Computed values

anatase TiO2 (I41/amd), Cu on Ti's site, charge 0, spin 3/2, about C2v symmetry, nucleus: Ti with 6 O at 1.81 to 2.10 Å, 3.15 Å from the atom with the most spin, mean of 2 alike
functional: HSE06
remark: not checked against measurements; a lower, rearranged state exists
quadrupole coupling constant eQV_zz/h for titanium-47: 18.7 MHz
EFG asymmetry (Vxx − Vyy)/Vzz: 0.25